First-principles data

## ordered Mg₀.₂Hg₀.₈S₀.₂Se₀.₂Te₀.₆ (space group Cm, No. 8)
DFT-r2SCAN results
mean atomic volume: 31 Å³/atom

## MgSc2Se2Te2 (space group P1)
DFT-r2SCAN results
mean atomic volume: 33 Å³/atom